First-principles data

At the r2SCAN+rVV10//rev-vdW-DF2 level, the reaction Ru(hfac)2(CO)* → Ru(hfac)(CO)* + hfac* on Ru(0001) (hfac: hexafluoroacetylacetonate) (remark: this method puts whole depositions too far uphill) shows a reaction energy (each species adsorbed separately) of 0.18 eV. According to RPBE//rev-vdW-DF2, the bond scission of adsorbed CH<sub>2</sub>CH that gives C<sub>2</sub>H<sub>2</sub>* and H* on molybdenum (110) (remark: not checked against measurements) has a reaction energy (each species adsorbed separately) of -1.10 eV.